According to LDA, the (110) surface of MnP-type IrSi in Pnma (7.0 Å film) has a calculated Eg of 0.00 eV.